First-principles data

A top Y atom (originally bonded to 3 O and 3 F) carrying 2 acac (the surface has 2 F fewer) on F-covered bixbyite Y2O3(111) with 3.1 F atoms per nm² (1.94 nm² supercell) was studied in r²SCAN+rVV10 (remark: a state may be metastable), where its Bader charge of the Y atom equals 2.22 e, its total Bader charge of the ligands equals -1.67 e, its outward displacement of the Y atom equals 0.07 Å, its shortest surface bond of the Y atom equals 2.16 Å and its Nb(Y–surface), remaining equals 3. Within r²SCAN, Y on Al's site in CuAu-ordered GaAlAs2 [P-4m2] (an ordered alloy) is found to have a net atomic charge of Y from Bader analysis, defect charge state 0 of 1.79 e. Within r²SCAN, Y replacing In in bixbyite In2O3 [Ia-3] (24d site, 6-fold O coordination, mean distance 2.19 Å) is found to have a net atomic charge of Y from Bader analysis, defect charge state 0 of 2.24 e. Within r²SCAN, Y replacing Si in α-quartz SiO2 [P3221] is found to have a net atomic charge of Y from Bader analysis, defect charge state +1 of 2.26 e and a net atomic charge of Y from Bader analysis, defect charge state -1 of 2.24 e. Within r²SCAN, Y replacing Ti in anatase (TiO2) (remark: this charge state isn't settled) is found to have a net atomic charge of Y from Bader analysis, defect charge state +3 of 2.26 e, a net atomic charge of Y from Bader analysis, defect charge state +2 of 2.25 e and a net atomic charge of Y from Bader analysis, defect charge state +1 of 2.25 e. Y replacing Mo in 2H-MoTe2 was studied in r²SCAN+rVV10, where its net atomic charge of Y from Bader analysis, defect charge state 0 equals 1.63 e, its net atomic charge of Y from Bader analysis, defect charge state -1 equals 1.61 e, its net atomic charge of Y from Bader analysis, defect charge state -2 equals 1.59 e and its net atomic charge of Y from Bader analysis, defect charge state -3 equals 1.57 e.